First-principles data

r2SCAN+rVV10 gives a single Pd adatom on the Ag(100) surface a distance to the nearest Ag atom (at its lowest site) of 2.65 Å, a height above the clean surface's outermost atom (at its lowest site) of 1.61 Å, a Bader charge (at its lowest site) of -0.21 e and a magnitude of its Hirshfeld spin moment (at its lowest site) of 0.00 μB.